Calculated properties

* amorphous SiO2 with 1.4 free OH per nm², ligand transfer O* + TiF4 → O-TiF3* + F*, which hands F to a top Si atom (originally bonded to 4 O), 1.45 nm² cell: rev-vdW-DF2//r2SCAN+rVV10 (remark: not checked against measurements; a higher saddle may lie on the way; one patch of a glass that a learned potential made; the barrier may be largely the molecule's release from another site; the site is in a strained three-membered ring; the surface is metastable, as it has a lower form) ΔE‡ relative to the adsorbed state 0.72 eV, transition-state energy relative to the separated reactants -0.03 eV, Ea,rev 1.58 eV
* H-terminated Si(100)-(2×1), one H per dimer atom, etch step (*Si)2(*SiH)SiF + H2O(g) → (*Si)2SiF(OH) + *SiH2 (H2O breaking the Si-Si dimer bond), surface area of 1.18 nm² per cell: ωB97M-V//r2SCAN+rVV10 with a CCSD(T) cluster correction (remark: r2SCAN+rVV10 missed its lab check on barriers) ΔE‡ relative to the adsorbed state 1.26 eV, transition-state energy relative to the separated reactants 0.98 eV, Ea,rev 2.15 eV, Ea,overall (largest rise from any state to a later one) 1.26 eV